crystal & case & functional & remark & activation barrier from the start of the path [eV] & overall energy barrier including desorption (largest rise from any state to a subsequent one) [eV] \\
\hline
(101) surface of α-cristobalite SiO2 with 4.9 Q³ silanols per nm² & reaction O-InMe2* + OH → O-InMe(OH)* + Me (ligand's substitution by a radical; following O-H* + InMe3 → O-InMe2* + CH4; the grafted In is bonded to one O and one OH of the surface), 1.63 nm² supercell & r2SCAN+rVV10 & not checked against measurements; no saddle was found; the barrier from the intact adsorbed state is unknown & 0.00 & 0.31 \\